{"compound": "a-InGaZnO4 (cooling rate 270 K/ps)", "system": "Ga atom (bonded to 4 O; 2.67 Å from the defect) at interstitial H (charge +1; as a hydroxyl; nearest metals Ga at 2.3 Å, In at 2.5 Å, Ga at 2.5 Å, Zn at 2.6 Å and Ga at 2.7 Å)", "method": "r2SCAN", "remark": "such values missed their lab check; a learned potential made the glass", "⁷¹Ga C_Q [MHz]": 18.0, "EFG asymmetry parameter η": 0.69}